{"compound": "Ca0.875Y0.125TiO3", "space_group": "#62", "system": "configurationally random alloy", "method": "r²SCAN+U", "average sphere-integrated spin moment magnitude per Ti atom [μB]": 0.10}
{"compound": "Ta0.25Mn0.75CoGe", "space_group": "#62", "system": "configurationally random alloy", "method": "r2SCAN", "average sphere-integrated spin moment magnitude per Mn atom [μB]": 3.65, "average sphere-integrated spin moment magnitude per Co atom [μB]": 0.92, "average sphere-integrated spin moment magnitude per Ge atom [μB]": 0.06}
{"compound": "LuMn0.25Ni0.75O3", "space_group": "#62", "system": "configurationally random alloy", "method": "r²SCAN+U", "average sphere-integrated spin moment magnitude per Mn atom [μB]": 2.69, "average sphere-integrated spin moment magnitude per Ni atom [μB]": 1.31}
{"compound": "La2MgRh0.5Ti0.5O6", "space_group": "#14", "system": "configurationally random alloy", "method": "r2SCAN", "average sphere-integrated spin moment magnitude per Rh atom [μB]": 0.53}
{"compound": "La2NiPt0.5Ti0.5O6", "space_group": "#14", "system": "configurationally random alloy", "method": "r²SCAN+U", "average sphere-integrated spin moment magnitude per Ni atom [μB]": 1.68}
{"compound": "Gd0.5La1.5CuO4", "space_group": "I4/mmm", "system": "random alloy", "method": "r2SCAN", "average sphere-integrated spin moment magnitude per Gd atom [μB]": 6.85, "average sphere-integrated spin moment magnitude per Cu atom [μB]": 0.48}
{"compound": "V3Se2Te2", "space_group": "#12", "system": "configurationally random alloy", "method": "r2SCAN", "average sphere-integrated spin moment magnitude per V atom [μB]": 1.99}
{"compound": "Y0.75Gd0.25NbO4", "space_group": "#15", "system": "configurationally random alloy", "method": "r2SCAN", "average sphere-integrated spin moment magnitude per Gd atom [μB]": 6.88}